DFT results

ZrCp(NMe2)3 adsorbed on Si0.5Ge0.5(100)-(2×1), with one Cl on each dimer atom, associative (non-dissociative) adsorption at 0.82 nm⁻²
functional: r²SCAN+rVV10
remark: the gap nearly closes, so it's sensitive to the cell and method; one random arrangement of the alloy
shortest nonbonded distance from adsorbate H to surface Cl: 2.77 Å
largest change in Zr-C bond length on adsorption: -0.014 Å